formula, symmetry, case, method, remark, ΔE_sub [eV]
SnGe2Si5, "P3m1, trigonal", "Ga_Ge center (next to 1 Ge and 3 Si), substituted fraction x = 1/8", DFT (LDA), doubtful: it includes the strain energy of another functional's geometry, -0.04
ThNi2B2C, I4/mmm, "Fe substituting for Ni, 1 in 10", r²SCAN+rVV10, -, 0.77
CuGaSiO4, Cc, "Pb substituting for Cu, 1 in 6", vdW-DF-cx, doubtful: it includes the strain energy of another functional's geometry, -0.06
PdSi, P213, "As substituting for Si, 1 in 16", SevenNet-0 (machine-learned potential), -, 0.54